At the rev-vdW-DF2 level, the reaction Ni(Me-amd)2(g) + 2 SiH2I2(g) → NiSi(s) + 2 CH3NC(CH3)NCH2(g) + SiI4(g) + 3 H2(g) (Me-amd: N,N'-dimethylacetamidinate) (remark: this method missed its lab check, putting depositions too far uphill) shows an E_elec(products) − E_elec(reactants) of 0.64 eV, a ΔG at 200 °C with each gas at 1 bar of -1.43 eV, a ΔG at 300 °C with each gas at 1 bar of -1.78 eV and a ΔG at 400 °C with each gas at 1 bar of -2.14 eV.
According to r²SCAN+rVV10//rev-vdW-DF2, the gas–solid reaction Rh(CH2CHCH2)3(g) + 17/2 O3(g) → Rh(s) + 9 CO2(g) + 15/2 H2O(g), written per Rh(CH2CHCH2)3 molecule (remark: this method missed its lab check, putting depositions too far uphill) has an E_elec(products) − E_elec(reactants) of -69.25 eV, a ΔG at 200 °C with each gas at 1 bar of -73.45 eV, a ΔG at 300 °C with each gas at 1 bar of -74.41 eV and a ΔG at 400 °C with each gas at 1 bar of -75.35 eV.
At the optB88-vdW//rev-vdW-DF2 level, the reaction Ni(tmeda)Cl2(g) + 3 SiH3N(CH3)2(g) → NiSi2(s) + tmeda(g) + 3 CH3NCH2(g) + SiCl2(g) + 6 H2(g) (tmeda: tetramethylethylenediamine) (remark: this method missed its lab check, putting depositions too far uphill) shows an E_elec(products) − E_elec(reactants) of 3.88 eV, a ΔG at 200 °C with each gas at 1 bar of -1.37 eV, a ΔG at 300 °C with each gas at 1 bar of -2.29 eV and a ΔG at 400 °C with each gas at 1 bar of -3.22 eV.
At the optB88-vdW//rev-vdW-DF2 level, the reaction Pt(CH2CHCH2)2(g) + 1/2 O2(g) → Pt(s) + 2 CH2CCH2(g) + H2O(g) (remark: this method missed its lab check, putting depositions too far uphill) shows an E_elec(products) − E_elec(reactants) of -0.66 eV, a ΔG at 200 °C with each gas at 1 bar of -2.04 eV, a ΔG at 300 °C with each gas at 1 bar of -2.30 eV and a ΔG at 400 °C with each gas at 1 bar of -2.55 eV.